compound  symmetry  system  functional  remark  result
zincite (ZnO)  -  complex of N incorporated on the O sublattice and N incorporated on the O sublattice, charge +1, spin 1/2, about C1 symmetry, nucleus: Zn with 2 O at 1.98 to 2.00 Å, 1 N at 2.10 Å and 1 Zn at 2.57 Å, 2.81 Å from the atom with the most spin  HSE06  this charge is never the stable one  quadrupole coupling constant of ⁶⁷Zn 22.7 MHz; η$_{EFG}$ 0.41; net spin within the atom's Voronoi cell 0.033 electrons; spin-up minus spin-down s occupation in the atom's PAW sphere 0.003 electrons; local p-channel spin population (PAW-sphere projection) 0.022 electrons; d-orbital spin population in the atom's PAW sphere 0.004 electrons
indium gallium zinc oxide (InGaZnO$_4$)  P2/m, no. 10  complex of Li incorporated on the Zn sublattice and an O-site vacancy, Ga and Zn ordered in rows, charge 0, spin 1/2, on the O site with 3 In and 1 Zn at a mean 2.12 Å, about Cs symmetry, nucleus: Zn with 4 O at 1.97 to 2.03 Å, 4.85 Å from the atom with the most spin  r²SCAN on HSE06 geometries  this charge is never the stable one  quadrupole coupling constant of ⁶⁷Zn 5.89 MHz; net spin within the atom's Voronoi cell 0.006 electrons